MnNi$_5$(10$\bar{1}$0) (space group P$\bar{6}$2m, hexagonal), 3.7 Å thick film; PBEsol+DMFT; max. long-lived d moment (PM state) 3.654 Bohr magnetons; largest instantaneous d-shell magnetic moment 3.778 Bohr magnetons
Fe$_2$ZnAl (space group I$\bar{4}$m2, tetragonal); PBEsol+DMFT; max. long-lived d moment (PM state) 1.746 Bohr magnetons; largest instantaneous d-shell magnetic moment 2.263 Bohr magnetons